Simulation summary

PBEsol ΔSCF on r²SCAN+rVV10 geometries run on pristine rhodium (111) substrate, surface Rh atom (bonded to H and 9 Rh; level with the adsorbate-free surface's top heavy atom; one of 2 alike) beside reacted EtSH (split into C2H5S (on Rh) and H (on Rh)), areal coverage of 1.01 per square nanometer (remark: its lab check passed, but had no case like this; other products may be lower) finished: core-level Rh 3d5/2 binding energy (from the Fermi level, calibrated to one measured line) = 306.80 eV, core-level Rh 3d5/2 binding-energy shift (relative to the substrate's own line) = -0.42 eV